Calculated properties

According to r2SCAN+U, MnWO4 (C2/c) has an average Mn Bader charge of 1.62 e, an average W Bader charge of 3.14 e and an average O Bader charge of -1.19 e.

At the r²SCAN level, Co3Zn10 (Fmm2) shows a 3d-projected electron count per Co site in the occupied bands of 8.0, a normalized first moment of the occupied Co 3d projected density of states about EF of -2.25 eV, a 3d-projected electron count per Zn site in the occupied bands of 10 and a normalized first moment of the occupied Zn 3d projected density of states about EF of -7.72 eV.